First-principles data

HISS gives In2BiO5 (C2/c) (remark: doubtful: the average over energy may be far from the value at the Fermi level itself, and can even change the other way) a D(E) averaged from about 0.4 eV below to about 0.4 eV above E_F of 0.174 states/eV per atom.

HSEsol predicts that the neutral point defect V(Bi) (12-fold site) in YAuBi2 (C2/m) (32-atom cell) has a D(E) averaged from about 0.4 eV below to about 0.4 eV above E_F of 0.319 states/eV per atom.

MS-PBEl predicts that the point defect Pb(Bi) in YbAgBi (P6_3mc) (1 in 12) (remark: doubtful) has a D(E) averaged from about 0.4 eV below to about 0.4 eV above E_F of 0.116 states/eV per atom.

DFT (PBEsol) predicts that YPo (Fm-3m) has a D(E) averaged from about 0.4 eV below to about 0.4 eV above E_F of 0.628 states/eV per atom.

rev-vdW-DF2 predicts that S substituting for As in Al2PAs (P-6m2) (1 in 9) (remark: doubtful) has a D(E) averaged from about 0.4 eV below to about 0.4 eV above E_F of 0.136 states/eV per atom.

HSE06 hybrid DFT predicts that the point defect Sb(Ta) in L12 TaCo3 (Pm-3m) (12.5% Sb) has a D(E) averaged from about 0.4 eV below to about 0.4 eV above E_F of 0.343 states/eV per atom.

DFT (PBEsol) gives Sc2Pt5Ge (Pbam) a D(E) averaged from about 0.4 eV below to about 0.4 eV above E_F of 0.554 states/eV per atom, a Hill shear modulus of 23.95 GPa, a Young's modulus E in the Hill approximation of 69.05 GPa and a polycrystalline Poisson's ratio ν (Hill average) of 0.441.

r2SCAN meta-GGA predicts that Ca3Ti5SbO12 (P1) (far pair) has a D(E) averaged from about 0.4 eV below to about 0.4 eV above E_F of 0.347 states/eV per atom and a pair binding energy (negative = bound) of -0.780 eV.